Zr on Y's site in α-YSF (P4/nmm) was studied in HSE06 (remark: further charges may be stable), where its (+1/0) thermodynamic transition level above the valence band edge equals 2.26 eV and its (+1/0) thermodynamic transition level below the conduction band edge equals 0.02 eV. Within r2SCAN, a (1 1 1)-oriented Eu2AuGe3 surface (Fmmm) (top layer 2 Ge, then 2 Eu) is found to have a mean tensile surface stress (τ11 + τ22)/2 of 1.0 N/m. Within r2SCAN, a (1 0 3)-oriented BaAl2Ge2 surface (I4/mmm) (top layer Al, then Ge) is found to have an outward relaxation of surface Al atoms relative to the slab center of -0.14 angstrom. A pair made of the H interstitial and a substitutional C impurity at the S site (H(i)–C(S)) in 2H-WS2 (P63/mmc) was studied in HSE06, where its association energy (Fermi energy at the valence band edge, positive means attraction) equals 2.47 eV, its association energy (Fermi energy at mid-gap, positive means attraction) equals 3.76 eV, its association energy (Fermi energy at the conduction band edge, positive means attraction) equals 3.61 eV and its association energy (neutral defects, positive means attraction) equals 3.49 eV.